crystal & space group & method & remark & highest zone-center phonon frequency [cm-1] \\
\hline
ZrTa2NbN4 & P-6m2 & GGA-PBEsol & without LO-TO splitting & 667 \\
BaSrPBr & R3m & GGA-PBEsol & without LO-TO splitting & 225 \\